crystal & symmetry & theory & remark & largest atom-resolved magnetic moment [μ_B] & magnetic polarization J [T] \\
\hline
Sr3AgMg8(PO4)8 & P-1, No. 2 & PBE0 & the magnetic order is undecided & 0.61 & 0.02 \\